First-principles data

gas-phase dissociative electron attachment e⁻ + GaCl3(NMe3) → GaCl2(NMe3)⁻ + Cl; ωB97M-V//ωB97X-D3(BJ) (remark: not checked against measurements); thermochemical threshold energy at 0 K: 2.26 eV
gas-phase dissociative ionization e⁻ + InMe(NMe2) → InMe⁺ + NMe2 + 2 e⁻; r2SCAN-D4//ωB97X-D3(BJ) (remark: not checked against measurements); thermochemical threshold energy at 0 K: 8.31 eV
gas-phase ion-pair formation e⁻ + InH3(py) → InH2(py)⁺ + H⁻ + e⁻, py: pyridine; B2GP-PLYP-D3(BJ)//ωB97X-D3(BJ) (remark: not checked against measurements); thermochemical threshold energy at 0 K: 7.68 eV
gas-phase dissociative electron attachment e⁻ + ScMe3 → ScMe2⁻ + CH3; PBE0-D3(BJ)//ωB97X-D3(BJ) (remark: not checked against measurements); thermochemical threshold energy at 0 K: 2.14 eV
e + BHI → H + BI+ + 2e (dissociative ionization, gas phase); ωB97M-V//ωB97X-D3(BJ) (remark: not checked against measurements); thermochemical threshold energy at 0 K: 12.13 eV
dissociative (e,2e) reaction of gas-phase GeH2(GeH3) leading to neutral GeH(GeH3) and the H⁺ ion; r2SCAN-D4//ωB97X-D3(BJ) (remark: not checked against measurements); thermochemical threshold energy at 0 K: 16.25 eV
gas-phase dissociative electron attachment e⁻ + BMe2(OH2) → BMe(OH2) + CH3⁻; B2GP-PLYP-D3(BJ)//ωB97X-D3(BJ) (remark: not checked against measurements; a ligand is only loosely held, with no true bond); thermochemical threshold energy at 0 K: 3.23 eV
Rh(CO)⁻ + N2 channel of dissociative attachment to Rh(CO)(N2) in the gas phase; PBE0-D3(BJ)//ωB97X-D3(BJ) (remark: not checked against measurements); thermochemical threshold energy at 0 K: -0.30 eV
gas-phase dissociative ionization e⁻ + AlH2(tBu) → AlH(tBu) + H⁺ + 2 e⁻; B2GP-PLYP-D3(BJ)//ωB97X-D3(BJ) (remark: not checked against measurements); thermochemical threshold energy at 0 K: 17.05 eV
dissociative attachment process e + CBrI3 → Br⁻ + CI3 in the gas phase; ωB97M-V//ωB97X-D3(BJ) (remark: not checked against measurements); thermochemical threshold energy at 0 K: -1.09 eV
dissociative electron capture by gaseous SiH2F to give SiH2⁻ and atomic fluorine; r2SCAN-D4//ωB97X-D3(BJ) (remark: not checked against measurements); thermochemical threshold energy at 0 K: 4.29 eV
dissociative (e,2e) reaction of gas-phase BHF leading to neutral BH and the F⁺ ion; B2GP-PLYP-D3(BJ)//ωB97X-D3(BJ) (remark: not checked against measurements); thermochemical threshold energy at 0 K: 23.80 eV